Task: estimate the rev-vdW-DF2 result for the reaction C2H6* → 2 CH3* on Al-terminated θ-CuAl2(001) (remark: this method missed its lab check).
Answer: reaction barrier measured from the adsorbed reactant 2.76 eV and E$_a$,app (from the gas-phase reactant) 2.55 eV

Q: What does r2SCAN+rVV10//rev-vdW-DF2 give for the reaction Mo(CH2CHCH2)Cp(CO)2* → Mo(CH2CHCH2)Cp(CO)* + CO* on Mo(110) precovered with 4.6 H per nm² (1.75 nm² cell) (remark: the same calculation in rev-vdW-DF2 missed its lab check on clean surfaces' barriers; a bond is so stretched that an adsorbate may be little more than its pieces; an adsorbed state may be short-lived)?
A: The reaction barrier measured from the adsorbed reactant is 0.32 eV.